compound & symmetry & case & theory & density of states N(E) averaged over approximately E_F ± 0.4 eV [states/eV per atom] \\
\hline
Ta3Mo5 & P4/mmm & V substituting for Mo (next to 2 Mo and 6 Ta), 1 in 20 & PBEsol & 0.607 \\
Fe3C-type Pt₃Si & - & Si-site Ga, 1 in 8 & r2SCAN & 0.305 \\
yttrium disilicide & P6/mmm & Si-site Zn, 1 in 16 & r2SCAN & 0.468 \\
Zr4GaSnC2 & P-6m2 & - & r2SCAN & 0.303 \\
Y₂ZnAl & P4/mmm & neutral Y vacancy, 32-atom cell & r2SCAN+SOC & 0.630 \\
Zr₂ZnN & P6₃/mmc & N-site B, 25% B & r2SCAN+SOC & 0.574 \\
TiBi & P213 & - & WC & 0.745 \\
Ta₂Nb₂W₅ & Immm & - & optB88-vdW & 0.643 \\
1T-niobium(IV) sulfide & - & Nb-site Mg, 25% Mg & HSE06+D3(BJ) & 0.235 \\
Ti₈ZnSb₂ & P1̄ & neutral Zn-on-Ti antisite defect (site 1 of 4), 33-atom cell & optB88-vdW & 1.126 \\
Mg2HgHf3Ti3Ag3 & Cmm2 & - & WC & 0.663 \\
In₃AlN₃As & Pm & neutral In vacancy (site 3 of 3), 32-atom cell & HSE06 & 0.132 \\